strained cells' levels (r²SCAN, without spin-orbit coupling) run on CsZnSb (P63/mmc), temperature: 600, bands: hse06, carriers: holes, doping: 19 finished: holes' deformation potential = 3.2 eV
r²SCAN+U+rVV10 run on F7 K1 Mn1 Zr1 (C2/m, monoclinic) finished: shear modulus = 23 GPa, Young's modulus = 60 GPa
r²SCAN+U run on Ba10 Hg1 O24 Pt1 V6 (P3m1, trigonal) finished: energy of formation = -2.84 eV per atom
DFT (r2SCAN) run on As3 In2 K2 (C2/m, monoclinic) finished: energy of formation = -0.48 eV per atom
DFT (r2SCAN) run on Ir1 Ni1 Ta1 (Pnma, orthorhombic) finished: computed band gap = 0.00 eV
r²SCAN, from the optical spectrum run on Hf2Mo2C3 (C2/m) finished: plasma energy of the free electrons = 4.24 eV
DFT (r2SCAN) run on strontium orthosilicate (Pnma, orthorhombic) finished: share of the positive part of the expansion at 300 K that modes with a negative Grüneisen parameter cancel, by r2SCAN = 11 %, mean linear thermal expansion at 300 K in the full quasi-harmonic approximation by r2SCAN = 7.6 10⁻⁶/K, highest thermal expansion in any direction at 300 K by r2SCAN = 13.3 10⁻⁶/K, lowest thermal expansion in any direction at 300 K by r2SCAN = 3.0 10⁻⁶/K, thermal expansion along the least expanding axis at 300 K by r2SCAN = 3.0 10⁻⁶/K, spread of the thermal expansion among the three axes at 300 K by r2SCAN = 10.3 10⁻⁶/K
DFT (r2SCAN) run on Ba4CaSb3O12 (Im-3m) finished: contrast of the reflectance between polarisations at 555 nm = 0 points
Boltzmann equation in r²SCAN+rVV10 run on Pb1 Pt1 Se3 (P21/m, monoclinic) (remark: without scattering by electrons; metallic, and in good metals electrons carry most of the heat; the lattice part leaves out scattering by electrons, so may be too high) finished: ratio of the best direction's lattice thermal conductivity to the worst's at 300 K by the Boltzmann equation in r2SCAN = 10.63, lattice thermal conductivity in its worst direction at 300 K by the Boltzmann equation in r2SCAN = 0.68 W/(m K), mean lattice thermal conductivity at 300 K by the Boltzmann equation in r2SCAN = 3.44 W/(m K)
DFT (r2SCAN) run on ordered Hf0.5Ti0.5O2 (Pca21, orthorhombic) finished: volume = 10.8 Å³ per atom
hybrid DFT (HSE06) run on gamma-manganese(II) sulfide (P63mc, hexagonal) finished: computed band gap = 3.88 eV
the bands' velocities (r²SCAN, with PBEsol's spin-orbit correction) run on Bi2 In1 Rh3 (P63/mcm, hexagonal), spin-orbit: if heavy finished: plasma energy in r2SCAN, with any correction for spin-orbit coupling = 4.28 eV